Within HSEsol, the Ni1 Si1 Ta1(10$\bar{1}$1) surface (No. 166) (9.9-Å-thick slab) is found to have a density of states within about 0.2 eV of the Fermi level of 0.477 states/eV per atom.

A neutral Mo vacancy (next to 10 Mo and 4 Ta) in TaMo2 (P4/mmm) (24-atom cell) was studied in HSEsol, where its density of states within about 0.4 eV of the Fermi level equals 0.558 states/eV per atom.

A neutral Ru-on-Au antisite in Y3RuAu2 (P4/mmm) (24-atom cell) was studied in GGA-PBEsol, where its density of states within about 0.4 eV of the Fermi level equals 0.532 states/eV per atom.

A neutral gallium antisite on the magnesium site in Ca2 Ga1 Mg3 (No. 166) (supercell size: 24 atoms) was studied in r²SCAN+D4, where its density of states within about 0.4 eV of the Fermi level equals 0.534 states/eV per atom.

the Mo1 Nb1 W2(010) surface (No. 71) (9.0-Å-thick slab) was studied in AM05, where its density of states within about 0.2 eV of the Fermi level equals 0.693 states/eV per atom.

Within r²SCAN, substitutional carbon on the nitrogen site in As3 Ga5 N1 P1 (No. 44) (1/5 substitution) is found to have a substitution energy of 1.95 eV.

Within vdW-DF-C09, a neutral oxygen interstitial in Co2 Fe2 Ni3 Pt1 (No. 25) (32-atom simulation cell, with respect to the elemental phases) (remark: doubtful: it includes the strain energy of another functional's geometry) is found to have a formation energy of -0.97 eV.

Within GGA-PBEsol, AsTe2 (P-3m1) is found to have a formation energy of 0.04 eV/atom.

A sheet of MnCoTe2 (P-4m2) (1 layer) was studied in rVV10 (remark: doubtful), where its spin polarisation near the Fermi level equals -27.16 %.

Within r²SCAN+rVV10, Hf2Zr2C3 (P-1) is found to have a density of states within about 0.4 eV of the Fermi level of 0.315 states/eV per atom.

Within HSE06, the C3 Mo1 Ti3(001) surface (No. 63) (6.4-Å-thick slab) is found to have a density of states within about 0.2 eV of the Fermi level of 0.273 states/eV per atom.

the calcium metavanadate(110) surface (No. 15) (14.0-Å-thick slab) was studied in GGA-PBEsol, where its electron affinity equals 3.92 eV.